Simulation summary

* beta-Ga2O3 (space group C2/m), Cu on Ga's site, charge -1, spin 1/2, on the Ga site with 6 O at a mean 2.00 Å, about C1 symmetry, nucleus: Ga with 4 O at 1.82 to 1.88 Å, 3.32 Å from the atom with the most spin, mean of 2 alike: HSE06 hybrid DFT nuclear quadrupole coupling constant (NQCC) of gallium-69 16.8 MHz, electric field gradient asymmetry parameter 0.11, net unpaired spin inside the atomic Voronoi polyhedron 0.003 electrons, net s-electron spin within the atom's projector augmented-wave sphere 0.001 electrons, p-orbital spin population in the atom's PAW sphere 0.001 electrons, atomic d spin population ρd (PAW sphere) 0.001 electrons
* Ga1 N1, substitutional Fe on the Ga site neighboring a Ga monovacancy, charge -3, spin 5/2, about C1 symmetry, nucleus: Ga with 4 N at 1.92 to 1.96 Å, 3.2 Å from the atom with the most spin, the higher in isotropic coupling's size of 2 such: PBEsol on HSE06 geometries nuclear quadrupole coupling constant (NQCC) of gallium-69 -8.44 MHz, net unpaired spin inside the atomic Voronoi polyhedron 0.014 electrons
* Ga1 In1 O4 Zn1 (space group P2/m), In monovacancy neighboring H at an interstitial site, Ga and Zn ordered in rows, charge -1, spin 1/2, on the In site with 6 O at a mean 2.19 Å, about Cs symmetry, nucleus: Ga with 5 O at 1.87 to 2.20 Å, 4.63 Å from the atom with the most spin, mean of 2 alike: DD-PBE0 on HSE06 geometries nuclear quadrupole coupling constant (NQCC) of gallium-69 -8.01 MHz, net unpaired spin inside the atomic Voronoi polyhedron 0.000 electrons